DFT results

Calculations on SbAsO₃ (space group P2₁/c) with hybrid DFT (HSE06) yield a calculated band gap of 4.33 eV.
With DFT (r2SCAN), we obtain for Ta₇Ni₃O₂₀ (space group Cmmm) a shear modulus of 99 GPa and a Young's modulus of 258 GPa.
Calculations on Ba2NiPtO6 (space group P21/m) with r2SCAN+U yield a volume of 14.4 Å³/atom.
Calculations on AlZnPt₂ (space group P4/mmm) with DFT (r2SCAN) yield a density of 14.09 g/cm³, an energy above competing phases of 40 meV/atom, a cohesive energy of 4.94 eV/atom and a states at Fermi level of 0.21 per eV per atom.
Calculations on SnPbYGe (space group Cmcm) with DFT-LDA yield a formation energy of -0.47 eV/atom.
Calculations on ZnMnRbAs₂ (space group P4₂/mmc) with DFT (r2SCAN) yield a density of 4.81 g/cm³, an energy above competing phases of -18 meV/atom, a cohesive energy of 2.79 eV/atom and a states at Fermi level of 0.24 per eV per atom.
With DFT (PBEsol), we obtain for the (101) surface of BaCaPd3PtTl2In2 (space group Pm) a surface energy of 0.79 J/m2.
With r2SCAN+rVV10, we obtain for Sn₂Ru₃ZrSr (space group P4/nmm) a bulk modulus of 98 GPa.
With DFT (r2SCAN), we obtain for Ag₃₅La (space group P6̄m2) a density of 10.12 g/cm³ and an energy above competing phases of 41 meV/atom.
With DFT (r2SCAN), we obtain for Hf₂ScLaN₄ (space group R3̄m) a shear modulus of 154 GPa and a Young's modulus of 370 GPa.
Calculations on HfAgF₆ (space group C2/m) with r2SCAN+rVV10 yield a net magnetic moment of 0.00 μB/atom.
With DFT (r2SCAN), we obtain for Pt₂Ta₈C₇ (space group P4/mmm) a density of 15.44 g/cm³, an energy above competing phases of 105 meV/atom, a cohesive energy of 8.15 eV/atom and a states at Fermi level of 0.40 per eV per atom.